DFT results

When a NbB₂ contact to InAlAs₂(110) is calculated with r2SCAN meta-GGA, the interface energy is 1.40 J/m².

We ran r2SCAN meta-GGA on a Lu₃Si₅ contact to SiGe(110) and found that its interface energy is 0.615 J/m².

When CaSi on CdS(0001) is calculated with r2SCAN meta-GGA, the interface energy is -1.11 J/m².

When a Sc contact to ZnS(001) is calculated with r2SCAN meta-GGA, the interface energy is -3.06 J/m².

We ran r2SCAN meta-GGA on Ba on BAs(001) and found that its interface energy is -2.62 J/m².

We ran r2SCAN meta-GGA on Au on InGaAs2(001) and found that its interface energy is 0.350 J/m².

When a Ru₂Si contact to ZnS(001) is calculated with r2SCAN meta-GGA, the interface energy is 0.794 J/m².

We ran r2SCAN meta-GGA on an Er₃Si₅ contact to CdSe(10-10) and found that its interface energy is -0.412 J/m².

When an AuGa₂ contact to InAs(110) is calculated with r2SCAN meta-GGA, the interface energy is 0.593 J/m².

When a BaSi₆ contact to SiGe(001) is calculated with r2SCAN meta-GGA, the interface energy is 0.0438 J/m².

When a CoSi contact to BeTe(110) is calculated with r2SCAN meta-GGA, the interface energy is 2.02 J/m².

When Na on ZnS(001) is calculated with r2SCAN meta-GGA, the interface energy is -2.10 J/m².

When a Be contact to BAs(110) is calculated with r2SCAN meta-GGA, the interface energy is 1.82 J/m².

When K on BP(110) is calculated with r2SCAN meta-GGA, the interface energy is 0.938 J/m².

When ErSi on In2AsP(110) is calculated with r2SCAN meta-GGA, the interface energy is -0.0813 J/m².

When a Ta contact to Si(001) is calculated with r2SCAN meta-GGA, the interface energy is -0.196 J/m².

When a Pt contact to InAs(110) is calculated with r2SCAN meta-GGA, the interface energy is -0.273 J/m².

We ran r2SCAN meta-GGA on a ZrN contact to BAs(110) and found that its interface energy is 1.59 J/m².

When a Gd₃Si₅ contact to CdSe(10-10) is calculated with r2SCAN meta-GGA, the interface energy is -0.864 J/m².

We ran r2SCAN meta-GGA on Dy on AlP(110) and found that its interface energy is -2.36 J/m².

When a Ta contact to CdSe(10-10) is calculated with r2SCAN meta-GGA, the interface energy is 0.294 J/m².

We ran r2SCAN meta-GGA on a V contact to InGaAs₂(110) and found that its interface energy is 0.0814 J/m².

When an IrGe contact to SiGe(110) is calculated with r2SCAN meta-GGA, the interface energy is 0.555 J/m².

We ran r2SCAN meta-GGA on Ir on Si(001) and found that its interface energy is -1.72 J/m².